At the scalar-relativistic PBE0 level, an isolated system of one neutral hydrogen atom and one neutral potassium atom (collision: head-on, energy: CM frame, electronic state: lowest found) (remark: not checked against measurements) shows a distance of closest approach (at 1 eV) of 1.418 Å, a distance of closest approach (at 3 eV) of 1.253 Å, a distance of closest approach (at 10 eV) of 0.956 Å, a distance of closest approach (at 30 eV) of 0.674 Å, a distance of closest approach (at 100 eV) of 0.4428 Å and a distance of closest approach (at 300 eV) of 0.2658 Å. At the scalar-relativistic Hartree-Fock level, an isolated system of one neutral sulfur atom and one neutral tin atom (collision: head-on, energy: CM frame, electronic state: lowest found) (remark: not checked against measurements) shows a distance of closest approach (at 1 eV) of 1.796 Å, a distance of closest approach (at 3 eV) of 1.724 Å, a distance of closest approach (at 10 eV) of 1.573 Å, a distance of closest approach (at 30 eV) of 1.357 Å, a distance of closest approach (at 100 eV) of 1.061 Å and a distance of closest approach (at 300 eV) of 0.812 Å. According to scalar-relativistic Hartree-Fock, an isolated system of one neutral chromium atom and one neutral platinum atom (collision: head-on, energy: CM frame, electronic state: lowest found) (remark: not checked against measurements) has a distance of closest approach (at 300 eV) of 0.860 Å, a distance of closest approach (at 1000 eV) of 0.644 Å and a distance of closest approach (at 3000 eV) of 0.4635 Å. According to scalar-relativistic Hartree-Fock, an isolated system of one neutral boron atom and one neutral fluorine atom (collision: head-on, energy: CM frame, electronic state: lowest found) (remark: not checked against measurements) has a distance of closest approach (at 1 eV) of 0.920 Å, a distance of closest approach (at 3 eV) of 0.891 Å, a distance of closest approach (at 10 eV) of 0.821 Å, a distance of closest approach (at 30 eV) of 0.712 Å, a distance of closest approach (at 100 eV) of 0.552 Å and a distance of closest approach (at 300 eV) of 0.3764 Å. According to scalar-relativistic PBE0, an isolated system of one neutral helium atom and one neutral thallium atom (collision: head-on, energy: CM frame, electronic state: lowest found) (remark: not checked against measurements) has a distance of closest approach (at 300 eV) of 0.4907 Å, a distance of closest approach (at 1000 eV) of 0.3107 Å and a distance of closest approach (at 3000 eV) of 0.1884 Å. According to scalar-relativistic LDA, an isolated system of one neutral strontium atom and one neutral iridium atom (collision: head-on, energy: CM frame, electronic state: lowest found) (remark: not checked against measurements) has a distance of closest approach (at 300 eV) of 0.943 Å, a distance of closest approach (at 1000 eV) of 0.706 Å and a distance of closest approach (at 3000 eV) of 0.518 Å. At the scalar-relativistic r2SCAN level, an isolated system of one neutral arsenic atom and one neutral zirconium atom (collision: head-on, energy: CM frame, electronic state: lowest found) (remark: not checked against measurements) shows a distance of closest approach (at 300 eV) of 0.853 Å, a distance of closest approach (at 1000 eV) of 0.619 Å and a distance of closest approach (at 3000 eV) of 0.4398 Å. At the scalar-relativistic r2SCAN level, an isolated system of one neutral palladium atom and one neutral lutetium atom (collision: head-on, energy: CM frame, electronic state: lowest found) (remark: not checked against measurements) shows a distance of closest approach (at 1000 eV) of 0.713 Å and a distance of closest approach (at 3000 eV) of 0.527 Å. At the scalar-relativistic r2SCAN level, an isolated system of one neutral oxygen atom and one neutral iron atom (collision: head-on, energy: CM frame, electronic state: lowest found) (remark: not checked against measurements) shows a distance of closest approach (at 1000 eV) of 0.3755 Å and a distance of closest approach (at 3000 eV) of 0.2335 Å. At the scalar-relativistic PBE0 level, an isolated system of one neutral hydrogen atom and one neutral osmium atom (collision: head-on, energy: CM frame, electronic state: lowest found) (remark: not checked against measurements) shows a distance of closest approach (at 300 eV) of 0.3721 Å, a distance of closest approach (at 1000 eV) of 0.2238 Å and a distance of closest approach (at 3000 eV) of 0.1301 Å. At the scalar-relativistic r2SCAN level, an isolated system of one neutral yttrium atom and one neutral iridium atom (collision: head-on, energy: CM frame, electronic state: lowest found) (remark: not checked against measurements) shows a distance of closest approach (at 300 eV) of 0.946 Å, a distance of closest approach (at 1000 eV) of 0.711 Å and a distance of closest approach (at 3000 eV) of 0.522 Å. At the scalar-relativistic ωB97M-V level, an isolated pair of neutral Ti and Se atoms (lowest electronic state found, head-on collision, by centre-of-mass energy) (remark: not checked against measurements) shows a distance of closest approach (at 1 eV) of 1.723 Å, a distance of closest approach (at 3 eV) of 1.657 Å, a distance of closest approach (at 10 eV) of 1.510 Å, a distance of closest approach (at 30 eV) of 1.304 Å, a distance of closest approach (at 100 eV) of 1.030 Å and a distance of closest approach (at 300 eV) of 0.782 Å. According to scalar-relativistic LDA, an isolated pair of neutral Ne and Xe atoms (lowest electronic state found, head-on collision, by centre-of-mass energy) (remark: the same calculation in r2SCAN missed its lab check on noble gases' repulsion below 80 eV) has a distance of closest approach (at 1000 eV) of 0.507 Å and a distance of closest approach (at 3000 eV) of 0.337 Å. According to scalar-relativistic LDA, an isolated system of one neutral sulfur atom and one neutral calcium atom (collision: head-on, energy: CM frame, electronic state: lowest found) (remark: not checked against measurements) has a distance of closest approach (at 1000 eV) of 0.4481 Å and a distance of closest approach (at 3000 eV) of 0.2902 Å. At the scalar-relativistic CCSD(T) level, a free pair of neutral sodium atoms (collision: head-on, energy: CM frame, electronic state: lowest found) (remark: not checked against measurements) shows a distance of closest approach (at 1 eV) of 1.850 Å, a distance of closest approach (at 3 eV) of 1.563 Å, a distance of closest approach (at 10 eV) of 1.263 Å, a distance of closest approach (at 30 eV) of 1.026 Å, a distance of closest approach (at 100 eV) of 0.783 Å and a distance of closest approach (at 300 eV) of 0.516 Å. According to scalar-relativistic Hartree-Fock, an isolated system of one neutral selenium atom and one neutral krypton atom (collision: head-on, energy: CM frame, electronic state: lowest found) (remark: not checked against measurements) has a distance of closest approach (at 1000 eV) of 0.617 Å and a distance of closest approach (at 3000 eV) of 0.4315 Å. At the scalar-relativistic MP2 level, an isolated system of one neutral nickel atom and one neutral molybdenum atom (collision: head-on, energy: CM frame, electronic state: lowest found) (remark: not checked against measurements; less sure, as one determinant describes the pair poorly; far from CCSD(T), as second order isn't enough) shows a distance of closest approach (at 1 eV) of 1.622 Å, a distance of closest approach (at 3 eV) of 1.547 Å and a distance of closest approach (at 30 eV) of 1.236 Å. At the scalar-relativistic CCSD(T) level, an isolated system of one neutral magnesium atom and one neutral calcium atom (collision: head-on, energy: CM frame, electronic state: lowest found) (remark: not checked against measurements; less sure, as one determinant describes the pair poorly) shows a distance of closest approach (at 1 eV) of 2.720 Å, a distance of closest approach (at 3 eV) of 2.262 Å and a distance of closest approach (at 10 eV) of 1.642 Å. At the scalar-relativistic ωB97M-V level, an isolated system of one neutral zinc atom and one neutral mercury atom (collision: head-on, energy: CM frame, electronic state: lowest found) (remark: not checked against measurements) shows a distance of closest approach (at 1 eV) of 2.281 Å, a distance of closest approach (at 3 eV) of 2.002 Å, a distance of closest approach (at 10 eV) of 1.703 Å, a distance of closest approach (at 30 eV) of 1.438 Å, a distance of closest approach (at 100 eV) of 1.158 Å and a distance of closest approach (at 300 eV) of 0.909 Å. According to scalar-relativistic MP2, an isolated system of one neutral palladium atom and one neutral cadmium atom (collision: head-on, energy: CM frame, electronic state: lowest found) (remark: not checked against measurements) has a distance of closest approach (at 1 eV) of 2.020 Å, a distance of closest approach (at 3 eV) of 1.902 Å, a distance of closest approach (at 10 eV) of 1.707 Å, a distance of closest approach (at 30 eV) of 1.484 Å, a distance of closest approach (at 100 eV) of 1.210 Å and a distance of closest approach (at 300 eV) of 0.952 Å. At the scalar-relativistic CCSD(T) level, an isolated system of one neutral tellurium atom and one neutral tungsten atom (collision: head-on, energy: CM frame, electronic state: lowest found) (remark: not checked against measurements; lacks spin-orbit coupling, which matters here) shows a distance of closest approach (at 10 eV) of 1.747 Å, a distance of closest approach (at 30 eV) of 1.545 Å and a distance of closest approach (at 100 eV) of 1.260 Å. According to scalar-relativistic Hartree-Fock, an isolated system of one neutral ruthenium atom and one neutral platinum atom (collision: head-on, energy: CM frame, electronic state: lowest found) (remark: not checked against measurements; lacks spin-orbit coupling, which matters here) has a distance of closest approach (at 1 eV) of 2.104 Å, a distance of closest approach (at 3 eV) of 1.942 Å, a distance of closest approach (at 10 eV) of 1.710 Å, a distance of closest approach (at 30 eV) of 1.458 Å and a distance of closest approach (at 100 eV) of 1.191 Å. According to scalar-relativistic MP2, an isolated system of one neutral helium atom and one neutral germanium atom (collision: head-on, energy: CM frame, electronic state: lowest found) (remark: not checked against measurements) has a distance of closest approach (at 1000 eV) of 0.2293 Å and a distance of closest approach (at 3000 eV) of 0.1299 Å. At the scalar-relativistic MP2 level, an isolated system of one neutral oxygen atom and one neutral gold atom (collision: head-on, energy: CM frame, electronic state: lowest found) (remark: not checked against measurements) shows a distance of closest approach (at 1 eV) of 1.495 Å, a distance of closest approach (at 3 eV) of 1.425 Å, a distance of closest approach (at 10 eV) of 1.294 Å, a distance of closest approach (at 30 eV) of 1.127 Å, a distance of closest approach (at 100 eV) of 0.904 Å and a distance of closest approach (at 300 eV) of 0.697 Å.